Calculated properties

[revPBE+D3] AlRe₂ (space group I4/mmm): E_form = -0.29 eV/atom